Calculated properties

KAcSnPbSe4 (I-4m2, no. 119) was studied in r²SCAN (remark: doubtful: the cell and its end members may not have kept one structure), where its excess enthalpy over a mechanical mixture of I4/mmm KAcPb2Se4 and I4/mmm KAcSn2Se4 equals 0.528 meV atom⁻¹.